First-principles data

According to r2SCAN meta-GGA, Tl6PbCl8 (space group R-3) has a r2SCAN gap without the coupling of 3.62 eV.